At the r2SCAN level, Sr3AuGa3Ge2 (space group P-62m) shows a gold 5d occupation number per atom of 9.6, an occupied Au 5d band center relative to the Fermi level of -4.82 eV, a gallium 4s occupation number per atom of 1.4, an occupied Ga 4s band center relative to the Fermi level of -5.92 eV, a gallium 4p occupation number per atom of 2.3 and an occupied Ga 4p band center relative to the Fermi level of -2.73 eV. At the r2SCAN level, Hf3Ru4Zn (space group P4/mmm) shows an unscreened free-carrier plasma energy ħω_p of 5.00 eV, a minimum unscreened plasma energy over polarizations of 4.94 eV, a ħω of the lowest plasmon of 12.86 eV, a solar absorptance of an opaque sample of 48 %, a T_lum (film thickness 10 nm) of 21 % and a width of the hyperbolic frequency range of 0.00 eV.